Simulation summary

r2SCAN on HSE06 geometries predicts that molybdenum incorporated on the germanium sublattice (MoGe) in rutile germanium dioxide (charge 0, spin 1, about D2h symmetry, nucleus: Ge with 6 O at 1.86 to 1.91 Å, 3.47 Å from the atom with the most spin, mean of 4 alike) has a ⁷³Ge quadrupolar coupling constant of 17.6 MHz and a net spin within the atom's Voronoi cell of 0.007 electrons.